Compound	Space group	Theory	Remark	ΔE_f [eV atom⁻¹]
monoclinic Fe2Au4Pd3	C2/m	r²SCAN+rVV10	-	-0.1
monoclinic Na5AuBr3Cl	Cm	r2SCAN	-	-1.6
hexagonal NiNbP2	P6_3/mmc	PBEsol	-	-0.9
triclinic ScGa11Ge6O30	P1	OFR2	doubtful: it includes the strain energy of another functional's geometry	-1.9